Calculated properties

We ran r²SCAN+rVV10 on the Cs$_{2}$SnBr$_{4}$I$_{2}$ (100) surface in I4/mmm (film thickness 11.9 Å) and found that its electron affinity is 5.23 eV. When a free-standing 2D crystal of Hf$_{3}$TiSe$_{8}$ is calculated with HSE06, the electron affinity is 5.08 eV. We ran HSE06 on a (001) slab of CsBH$_{4}$ (cesium tetrahydroborate) in F$\bar{4}$3m (film thickness 14.4 Å) and found that its electron affinity is 0.62 eV. We ran rev-vdW-DF2 on the KSrRhH$_{6}$ (110) surface in F$\bar{4}$3m (film thickness 5.4 Å) and found that its electron affinity is 1.87 eV. We ran HSE06 on the TiSi$_{3}$C$_{4}$ (010) surface in Cm (film thickness 6.3 Å) and found that its electron affinity is 3.34 eV. When a free-standing 2D crystal of ScOBr (scandium oxybromide) is calculated with LDA, the electron affinity is 4.37 eV. We ran LDA on the (001) surface of Rb2K2OBr2 in I4/mmm (8.6 Å film) and found that its electron affinity is 1.04 eV. We ran rMS-RPBEl on a (100) slab of AgInSe$_{2}$ (silver indium diselenide) in Pna2$_{1}$ (film thickness 11.0 Å) and found that its electron affinity is 4.45 eV. We ran HSE06+D3 on a sheet of P2S3 in Pmn21 (4 layers) and found that its electron affinity is 3.27 eV. When the CsZnBr$_{3}$ (001) surface in C2/m (film thickness 11.6 Å) is calculated with HSE06, the electron affinity is 1.96 eV. When the In$_{3}$GaPSb$_{3}$ (010) surface in Cm (film thickness 6.6 Å) is calculated with HSE06, the electron affinity is 4.34 eV. When the HNiOCl (11$\bar{2}$0) surface in P6$_{3}$mc (film thickness 8.3 Å) is calculated with HSE06, the electron affinity is 3.71 eV. When the NaFeGe$_{2}$O$_{6}$ pyroxene (001) surface (film thickness 5.3 Å) is calculated with r2SCAN (remark: not the ground state), the electron affinity is 5.72 eV. We ran r²SCAN+D3(BJ) on a free-standing 2D crystal of Cu$_{2}$ZrS$_{3}$ in P2$_{1}$/m (N = 3 layers) and found that its electron affinity is 4.74 eV. When the (100) surface of InAlPAs in Pmn21 (6.1 Å film) is calculated with HSE06@PBE, the electron affinity is 4.51 eV. We ran HSE06 on a (001) slab of Ag$_{4}$SiO$_{4}$ (silver orthosilicate) in P4$_{2}$/n (film thickness 7.0 Å) and found that its electron affinity is 5.56 eV. When a free-standing 2D crystal of ThOI$_{2}$ in R3m (N = 2 layers) is calculated with TASK, the electron affinity is 3.59 eV. When the (11-20) surface of Zr2N2Te in P63/mmc (3.7 Å film) is calculated with PBEsol, the electron affinity is 4.65 eV. When the (010) surface of Cu2CdGeS3Se in Cm (11.7 Å film) is calculated with mBEEF, the electron affinity is 4.58 eV. When a thin film exposing the (100) face of CsCdAs (thickness ≈ 9 Å, indices referred to the ordered cell, Sb substituted for the outermost As) is calculated with HISS, the electron affinity is 2.27 eV. When the Na$_{2}$ZnPH (100) surface in P2$_{1}$/m (film thickness 6.0 Å) is calculated with LDA, the electron affinity is 0.84 eV. We ran GAM on a free-standing 2D crystal of VPt$_{2}$SSe$_{5}$ (remark: doubtful) and found that its electron affinity is 4.78 eV. When Sb substituting for Se in a sheet of Mg2SeI2 (1 in 7) is calculated with r2SCAN, the electron affinity is 5.00 eV. When a 2D sheet of In2SSeTe in Cm, #8 (1 layer thick) is calculated with r²SCAN+D3(BJ) (remark: doubtful), the electron affinity is 5.01 eV.